- monoclinic HfO2, Ti_Hf-N_O: PBE0 pairing energy (N_O (q = +2) + Ti_Hf (q = 0) ⇌ (N_O-Ti_Hf) (q = +2), > 0 is attractive) 0.74 eV, pairing energy (N_O (q = -1) + Ti_Hf (q = 0) ⇌ (N_O-Ti_Hf) (q = -1), > 0 is attractive) 0.17 eV, pairing energy (N_O (q = -1) + Ti_Hf (q = -1) ⇌ (N_O-Ti_Hf) (q = -2), > 0 is attractive) -0.35 eV, pairing energy (N_O (q = -1) + Ti_Hf (q = -2) ⇌ (N_O-Ti_Hf) (q = -3), > 0 is attractive) -0.64 eV